DFT results

## low-density a-InGaZnO4 (4.75 g/cm³) with interstitial H, 168-atom sample no. 5
DD-PBE0 + transition-state theory with r2SCAN prefactors results
remark: a learned potential made the glass; the activation energy is too high, to judge by measurements
activation energy of the defect's diffusivity at charge +1, 100 to 400 °C: 1.54 eV
log10 D_0 (cm²/s), q = +1, 100–400 °C: -1.0